{"compound": "monoclinic C10H4P2S2", "space_group": "P2_1/c", "method": "r2SCAN+D3(BJ)", "mean atomic volume [Å^3/atom]": 11.7}
{"compound": "tetragonal Ba1 Pb1 Se6 Ta2", "space_group": "P4/mmm", "method": "r2SCAN+rVV10", "formation energy [eV per atom]": -0.91}
{"compound": "trigonal Bi1 Ir1 O6 Rb1", "space_group": "P312", "method": "GGA-PBEsol", "electronic DOS in a window of about ±0.2 eV centered on the Fermi energy [states/eV per atom]": 0.653, "electron spin polarization in an energy window around EF [%]": 40.55, "largest on-site spin moment [Bohr magnetons]": 0.477}
{"compound": "In2ZrSe3", "space_group": "P21/m", "system": "-2.4% biaxial strain in the (010) plane", "method": "LDA", "calculated band gap [eV]": 0.00}
{"compound": "Hf2Mn", "space_group": "I4/mmm", "method": "AM05", "mean atomic volume [Å^3/atom]": 17.1}
{"compound": "orthorhombic Ag1 H5 Mg2", "space_group": "Cmcm", "method": "GGA-PBEsol", "formation energy [eV per atom]": 0.01}
{"compound": "orthorhombic Al3 In1 P3 Sb1", "space_group": "Pmm2", "method": "MS2", "average electron effective mass [mₑ]": 0.31}
{"compound": "rhombohedral Cl6 I1 Rb1", "space_group": "R-3m", "method": "revM11", "calculated smallest direct gap [eV]": 6.880, "median energy of optical transitions [eV]": 9.807}
{"compound": "orthorhombic Nb1 Pd1 Si1", "space_group": "Pnma", "method": "r2SCAN+SOC", "electronic DOS in a window of about ±0.4 eV centered on the Fermi energy [states/eV per atom]": 0.528}
{"compound": "trigonal Cd1 Se3 Zn2", "space_group": "P3m1", "method": "MACE-MPA-0 (machine-learned potential)", "bulk modulus [GPa]": 50}
{"compound": "ScRuZn5", "space_group": "P4/mmm", "system": "-2.4% biaxial strain in the (001) plane", "method": "HSE", "electronic DOS in a window of about ±0.2 eV centered on the Fermi energy [states/eV per atom]": 0.496, "strain energy [meV atom⁻¹]": 4.504, "average in-plane stress (σxx + σyy)/2 (tensile > 0) [GPa]": -1.637}
{"compound": "rhombohedral Au1 Bi1 S2", "space_group": "R-3m", "method": "r²SCAN", "mean atomic volume [Å^3/atom]": 21.7}